DFT results

[ωB97M-V//ωB97X-D3(BJ)] gaseous SiH3OO, name: silylperoxyl radical: weight of O-centered 2p orbitals in the rearranged anion's excess-electron orbital = 96 %, RMS orbital radius r_rms of the additional electron in the rearranged negative ion = 1.2 angstrom